| formula | symmetry | functional | hyperbolic spectral bandwidth Δ(ħω) [eV] | average interband contribution to Im(ε) in the 800–2500 nm range |
|---|---|---|---|---|
| Ca5Mg3 | Cmmm | DFT (r2SCAN) | 0.00 | 31 |
| CaIrPtSi2 | I-4m2 | DFT (r2SCAN) | 0.00 | 26 |
| Pt2AsTe | R3m | r2SCAN+rVV10 | 0.00 | 40 |
| Sr3Ge5 | P-62m | DFT (r2SCAN) | 0.00 | 12 |
| Mg5RhPt4 | P4/mmm | DFT (r2SCAN) | 0.00 | 44 |
| La4IrGa3 | Pmm2 | DFT (r2SCAN) | 0.00 | 39 |
| La2LuSe3 | P-3m1 | r2SCAN+rVV10 | 0.00 | 7.4 |
| Y2NiCu3Al4 | P-4m2 | DFT (r2SCAN) | 0.00 | 31 |
| RhAg2Ga8 | C2/m | DFT (r2SCAN) | 0.00 | 49 |
| Ca2PdAuAs2 | P-6m2 | DFT (r2SCAN) | 0.36 | 9.8 |
| Ni5SiB | P4/mmm | DFT (r2SCAN) | 0.00 | 42 |
| Ba2Pt3CuSn4 | P-4m2 | DFT (r2SCAN) | 0.00 | 32 |
| PdPt3In4 | R3 | DFT (r2SCAN) | 0.00 | 38 |
| Y3Rh4Ge4 | Immm | DFT (r2SCAN) | 0.00 | 40 |
| MgNb4Rh5 | P4/mmm | DFT (r2SCAN) | 0.00 | 31 |
| Sc3IrGa3 | C2/m | DFT (r2SCAN) | 0.00 | 35 |
| ZrCuZn3 | P2_1/m | DFT (r2SCAN) | 0.00 | 46 |
| Sr3Ag8Al3 | C2/m | DFT (r2SCAN) | 0.00 | 45 |
| Sr2Zn15Al2 | R-3m | DFT (r2SCAN) | 0.00 | 64 |
| Ca3YAg4 | P4/mmm | DFT (r2SCAN) | 0.00 | 15 |
| Nb3In | Cmcm | DFT (r2SCAN) | 0.00 | 49 |
| RuCuAl | Cmmm | DFT (r2SCAN) | 0.00 | 31 |
| Cu2MgSbS4 | I-42m | DFT (r2SCAN) | 0.09 | 4.2 |
| YPdGa | P-62m | DFT (r2SCAN) | 0.00 | 28 |
| Sc3MgGa2 | P4/mmm | DFT (r2SCAN) | 0.00 | 30 |
| Mg3Au3Al2 | P6_3/mcm | DFT (r2SCAN) | 0.00 | 60 |
| Pd7Bi2Te2 | C2/m | DFT (r2SCAN) | 0.00 | 39 |
| LaPdPt2Al2 | P-3m1 | DFT (r2SCAN) | 0.00 | 36 |
| Nb6MoZn | I4/mmm | DFT (r2SCAN) | 0.00 | 60 |
| Ba2Zn3 | Cmcm | DFT (r2SCAN) | 0.00 | 41 |
| CaZn3Ga2 | C2/m | DFT (r2SCAN) | 0.00 | 38 |
| YAg2Sn | Pmmn | DFT (r2SCAN) | 0.00 | 31 |